crystal	system	theory	remark	result
a 4-layer stack of MoSe2 in AbA BcB CbC AcA stacking	sites lettered from the bottom, anions in capitals	HSE06 on r2SCAN+rVV10 geometries	not checked against measurements	calculated band gap Eg 1.5 eV
Pca2₁ ZrO2 with 3.12% Pb on cation sites, compensated by vacancies on 1.56% of O sites	fully relaxed, single Zr31PbO63 SQS	hybrid DFT (HSE06)	not checked against measurements	calculated band gap Eg (counting any defect levels) 4.2 eV
anatase TiO2 with 1 La for Ti and 1 interstitial H in 8 formula units	lowest arrangement found, stress-free, space group P1	HSE06 on r2SCAN+rVV10 geometries	not checked against measurements	calculated band gap Eg 4.0 eV
HfO2 in the centrosymmetric orthorhombic Pbcn structure with aluminum and scandium substituting for 6.25% and 6.25% of the cations, respectively, and charge-balancing vacancies at 3.12% of the oxygen positions	fully relaxed, single Hf28Al2Sc2O62 SQS	HSE06 on r2SCAN+rVV10 geometries	not checked against measurements	calculated band gap Eg (counting any defect levels) 5.7 eV